Computed values

TASK predicts that S-decorated O vacancy near the interface of amorphous HfO2 on amorphous In2O3 (1.0 Å from interface 1 on the amorphous HfO2 side) (remark: one site in one model; includes a wider rearrangement of the stack; its depth differs with its charge; the same calculation in HSE06 missed its lab check) has an Et − Ev (+6/+2), a-In2O3 of 0.55 eV.